crystal  symmetry  system  theory  remark  result  experiment
W2TiMoSi4  Pmm2  neutral Ti-site vacancy (V_Ti) (next to 6 Si, 2 Ti and 4 W), relative to the pure elements, supercell of 32 atoms  PET-OMAD-S (machine-learned potential)  -  energy of formation 2.25 eV  -
Zr2NbSi2  P4/mbm  -  PET-OMAD-S (machine-learned potential)  without LO-TO splitting  top zone-centre optical mode 412 cm^-1  -
VNbCSn  P-3m1  -  HSE12s  -  DOS near E_F (about ±0.4 eV) 0.441 states/eV per atom  -
MgScZr2C  P4/mmm  N dopant on a C site (N_C), 1/6 substitution  HSE06  -  DOS near E_F (about ±0.4 eV) 0.399 states/eV per atom  -
CdPbHg2Zn2S6  P1  -  PET-OMAD-S+D3(BJ) (machine-learned potential)  -  isotropic shear modulus μ (Hill approximation) 22.80 GPa; E_VRH 60.57 GPa; highest phonon frequency at q = 0 for the cell used in the calculation 319.8 cm^-1; excess enthalpy over a mechanical mixture of C2 CdHgZnS3 and C2 PbHgZnS3 2.041 meV/atom; isotropic Poisson ratio (VRH) 0.328; longitudinal acoustic velocity (polycrystalline average) 3.506 km/s  -
Zr3Pt4  R-3  Pd substituting for Pt (site 1 of 3), 1 in 16  PBEsol  -  substitution energy E_sub 0.41 eV  -
Ti5Ge3N  P63/mcm  neutral N on the Ge site (N_Ge), supercell of 36 atoms  HSE06  -  DOS near E_F (about ±0.4 eV) 0.415 states/eV per atom  -
hexagonal Ta2N  P-31m  (10-11) surface, 13.4 Å thin film  PET-MAD-S 1.6 (machine-learned potential)  -  surface formation energy 3.14 J/m²  -
Cs2SnCl4Br2  I4/mmm  O dopant on a Cl site (O_Cl), 1/16 substitution  HSE06  -  a 7.734 angstrom; c lattice constant 10.63 angstrom; mean nearest-neighbor distance d_NN of the dopant site 2.011 angstrom; volume change per atom 0.009 %  -
Cu2Sb-type MnAlGe  -  -  HSE12s  -  DOS near E_F (about ±0.4 eV) 0.282 states/eV per atom; spin polarisation in the vicinity of the Fermi level -21.37 %; largest local magnetic moment (spin contribution) 3.810 Bohr magnetons  ordered moment 1.7 μB (Cu2Sb type, for Mn, M(I) site)
Sr2Rh2Ga3  C2/m  Cu dopant on a Rh site (Cu_Rh), 1/8 substitution  r2SCAN  -  mean dopant–neighbour distance over the 5 closest atoms 2.569 angstrom; volume change per atom 0.129 %  -
Ti3MnPd4  P4/mmm  -  PBEsol  -  volume per atom 14.4 Å³ per atom  -
SrCaNCl  R3m  (11-20) surface, 3.7 Å thin film  HISS  -  computed smallest direct gap 1.937 eV  -
HfPd2Te6  P-3m1  Sn dopant on a Pd site (Sn_Pd), 1/8 substitution  HSE06+D3(BJ)  -  substitution energy E_sub 0.83 eV  -
TaWO4  -  (100) slab, ~8 Å slab cut parallel to {001} of the tetragonal parent structure, with Mo occupying the outermost Ta sites  HSE06  -  computed electronic band gap 0.00 eV  -
MnGa2O4  C2/m  -  r2SCAN  not the ground state  net magnetization 0.71 Bohr magnetons per atom  -
TiWCN  P3  neutral Ti vacancy (site 3 of 3), 36-atom cell, from the pure elements  PBEsol  -  energy of formation 7.20 eV  -
Ga2Al2AsSb3  P-4m2  Zn dopant on a Ga site (Zn_Ga), 1/8 substitution  r²SCAN+D3(BJ)+SOC  doubtful: it includes the strain energy of another functional's geometry  substitution energy E_sub 0.51 eV  -
Rb2YScS4  P-3m1  (11-20) surface, 3.9 Å thin film  r2SCAN  -  ionization potential 5.39 eV  -
RuPt4Pd  P4/mmm  -  r2SCAN  -  E_form -0.03 eV atom⁻¹  -
BaAs3  P21/c  (010) surface, 11.7 Å film  r2SCAN  -  surface formation energy 0.47 J/m²  -
Ti2MoBi  P4/mmm  neutral Mo on the Ti site (Mo_Ti), supercell of 32 atoms  r2SCAN  -  mean outward displacement of first-shell atoms from the defect site -0.006 angstrom; largest displacement of a host atom 0.016 angstrom  -
Ti4CoZn3  P4/mmm  (110) surface, 6.4 Å thin film  HSEsol  -  net magnetization 0.42 Bohr magnetons per atom  -
TiTaC2  P4mm  -  PBEsol  -  DOS near E_F (about ±0.4 eV) 0.284 states/eV per atom  -